Calculated properties

At the CCSD(T)//ωB97X-D3(BJ) level, the gas-phase dissociation MoH2F2 → MoHF2 + H (remark: not checked against measurements; a ground state's spin is unsure) shows a ΔE_diss(0 K) of 2.56 eV.

At the transition-state theory on rev-vdW-DF2//r²SCAN+rVV10 level, the reaction Ru(EtCp)(dmpd) → C14H19Ru* + H* (by C-H scission; Ru(EtCp)(dmpd) = (2,4-dimethylpentadienyl)(ethylcyclopentadienyl)ruthenium) at a full inhibitor layer of butylphosphonic acid (bound by BuPO3H2 → PC4H10O3* + ½ H2; 5.7 per nm²), less one molecule per cell, on clean ruthenium (0001) surface (1.57 nm² cell, gas at 10 Pa) (remark: not checked against measurements; a higher saddle may lie on the way; a product has no bond to the surface, and might desorb; an unconfirmed saddle; the reference layer relaxed to a lower form; with estimated vibrations) shows a log10 of the backward rate constant (s⁻¹) at 250 °C of -7.5.

At the PBEsol + a Boltzmann size-effect model level, α-MoSi2 (averaged over orientations, single crystal with fully diffuse surfaces) (remark: not checked against measurements; its bulk resistivity comes from a calculation that missed its lab check) shows a thin-film resistivity at 295 K and 5 nm thickness of 64.2 μΩ cm, a thin-film resistivity at 295 K and 10 nm thickness of 41.7 μΩ cm, a thin-film resistivity at 295 K and 20 nm thickness of 29.1 μΩ cm and a thin-film resistivity at 295 K and 50 nm thickness of 20.9 μΩ cm.

At the HISS level, an O-O dimer formed by self-trapped holes (peroxide, defect charge +2) in an amorphous oxide with cation ratio In:Ga:Zn = 3:1:2 (on atoms within a few Å of an O site at the top of the valence band, originally bonded to Zn at 1.86 Å, Zn at 1.92 Å, Zn at 1.96 Å) (remark: a learned potential made the glass; not checked against measurements, and a related check on crystals missed; a single hole may be bound too weakly; one site in one model) shows an effective U of the defect of -0.44 eV.

According to transition-state theory on HSE06-D3(BJ)//r²SCAN+rVV10, the reaction O-H* + Si2H6 → O-SiH3* + SiH4 (first ligand exchange) on alpha-cristobalite SiO2 (101) surface, single silanol coverage 4.9 /nm² (1.63 nm² cell) (remark: r2SCAN+rVV10 missed its lab check on barriers; a lower path may exist) has a log10 of the rate constant in s⁻¹ from the adsorbed state at 300 °C of -3.3 and a log10 of the rate constant in s⁻¹ from the adsorbed state at 400 °C of -1.2.

At the r²SCAN with semicore states level, a Ga atom (bonded to 5 O at 1.89 to 2.15 Å) in a-In–Ga–Zn–O with cation ratio In:Ga:Zn = 10:1:1 (defect-free, quenched sample 2) (remark: such values missed their lab check; a learned potential made the glass) shows a ⁷¹Ga QCC (C_Q) of 16.8 MHz.

According to harmonic transition-state theory on RPBE//rev-vdW-DF2, CHCCHC(a) → CCHC(a) + CH(a) on the rhodium (111) surface (remark: a much lower path may exist) has a 200 °C forward rate constant, log10(k/s⁻¹) of -0.3, a 300 °C forward rate constant, log10(k/s⁻¹) of 2.0, a 400 °C forward rate constant, log10(k/s⁻¹) of 3.6 and a log10 of the reverse rate constant in s⁻¹ at 300 °C, per site at unit coverages of 2.3.

According to DFT-HSE06, gold at the gallium position in Ga1 In1 O4 Zn1 (space group R3m) (ordered model, neutral) has an Au–O interatomic distance (2 closest O neighbours) of 1.98 Å, a force constant k of the Au–O stretch (2 nearest O atoms) of 15.0 eV/Å², an Au–O distance (3rd to 4th nearest O atoms) of 2.01 Å, an Au–O stretching force constant for the 3rd to 4th nearest O atoms of 12.0 eV/Å², a distance between Au and its 5th closest O neighbour of 2.41 Å and a k_stretch(Au–O) for the 5th nearest O of 1.1 eV/Å².

According to ωB97M-V/SMD//B3LYP-D4 with no outer waters, [PdCl(H2O)3]+ in aqueous media (square planar, singlet) has a Wiberg bond index (WBI) between Pd and Cl of 0.58, a Pd–O_w Wiberg bond index (min) of 0.24 and a highest WBI among the Pd–H2O bonds of 0.32.

According to PBEsol ΔSCF on r²SCAN+rVV10 geometries, a surface Si atom (bonded to 2 Si and 4 Ti, and to Ru of the adsorbate; 0.1 Å above the adsorbate-free surface's top heavy atom) beside intact adsorbed RuCp2 on bare C54-TiSi2(001) (coverage 0.64 per nm²) (remark: its lab check passed, but had no case like this; the thin slab distorts; the surface is metastable, as it has a lower form; partly dissociated, with a bond stretched by over 18%) has a Si 2p3/2 binding energy (referenced to the Fermi level, calibrated to one measured line) of 99.44 eV and a XPS chemical shift of Si 2p3/2 from the substrate component of 0.28 eV.

At the DD-RSH-CAM level, niobium at the germanium position in zincblende Ge0.5Si0.5 shows a maximum stable charge state, q_max of 1 e and a lower limit of the stable charge states of -1 e.

At the LAK on r²SCAN geometries level, an O atom (bonded to 2 In and 1 Ga; 3.71 Å from the defect) at interstitial H (charge -1; as a hydroxyl; nearest metals Ga at 2.4 Å, Ga at 2.5 Å, Ga at 2.5 Å, Ga at 2.8 Å and In at 2.9 Å) in amorphous In-Ga oxide (In:Ga = 1:1) (remark: such values missed their lab check; a learned potential made the glass; it may ionize in a larger cell; metals trap two of the electrons, and in HSE06 such forms are almost never as stable as charge +1; includes a lasting rearrangement of the glass) shows a ¹⁷O quadrupole coupling C_Q (eQV_zz/h) of 5.14 MHz.

At the rev-vdW-DF2 level, an adatom of Mo on free-standing monolayer h-BN (remark: the electrons may not be bound; such values missed their lab check) shows a (0/-1) defect level above the top of the valence band of 4.45 eV and a (0/-1) transition level referenced to vacuum of -1.53 eV.

At the r²SCAN+rVV10//rev-vdW-DF2 level, the reaction CH3C(O)CC(CH3)O* + O* → CH3C(O)CC(CH2)O* + OH* on the Ir(211) surface (remark: not checked against measurements) shows a ΔE_rxn (species adsorbed separately) of -0.01 eV.

According to DFT-PBEsol, ZrO2 with the monoclinic P21/c structure, Y acceptors on 6.25% of the cation sublattice, O-site vacancies (1.56%) providing charge compensation (clamped to the polar phase's (001) plane at -3% biaxial strain, in its own lowest orientation, one quasi-random Zr30Y2O63 cell) (remark: not checked against measurements) has a mean static k value at fixed strain of 19.0, an out-of-plane static permittivity at fixed strain, long axis along the film normal and twofold axis in plane of 16.5, an average high-frequency dielectric constant ε_∞ of 5.24, a lowest eigenvalue of the clamped static dielectric tensor of 16.3, an intermediate principal static dielectric constant at constant strain of 19.6 and a maximum principal static dielectric constant, strain-clamped of 21.0.

According to LAK, V_O in an amorphous-HfO2 stack between TiN(001) electrodes (4.3 Å from the electrode's outer plane at interface 1, in the amorphous HfO2, at a site bonded to 2 Hf, 8.6×10¹³ per cm²) (remark: one site in one model; only metastable here; only its sign was checked against measurements) has a ΔSBH for electrons (positive = increase in effective work function) of 0.03 eV.